WC run on Ca6SnO8 (Fm-3m) finished: CBM effective mass = 0.41 mₑ
LAK run on ordered ZnGe0.5Si0.5N2 (I-42m) finished: CBM effective mass = 0.28 mₑ
GGA-PBEsol run on ordered Mg0.2Cd0.8S (I-4) finished: CBM effective mass = 0.16 mₑ
SCAN+rVV10 run on Ca2CdWO6 (R3) finished: CBM effective mass = 1.26 mₑ
r²SCAN run on BaCaAs2 (P-6m2) (remark: doubtful: the gap is so narrow that the bands may be inverted) finished: CBM effective mass = 0.23 mₑ
GGA-PBEsol run on Ga3B2P5 (R3m) finished: CBM effective mass = 0.42 mₑ
r²SCAN run on ordered Cd0.25Mg0.75S0.25Te0.75 (R3m) finished: CBM effective mass = 0.21 mₑ
r²SCAN+SOC run on ordered ZnS0.2Te0.8 (R3m) finished: CBM effective mass = 0.15 mₑ
r²SCAN run on CsMgAuSe2 (Cmme) finished: CBM effective mass = 0.42 mₑ
BLYP run on Pb2HgSn3Se6 (C2/m) finished: CBM effective mass = 0.23 mₑ
BLYP+D3(BJ) run on Cd5S4Te (I-4) finished: CBM effective mass = 0.10 mₑ
GGA-PBEsol run on SrPbAlNbO6 (F-43m) (remark: doubtful) finished: CBM effective mass = 1.00 mₑ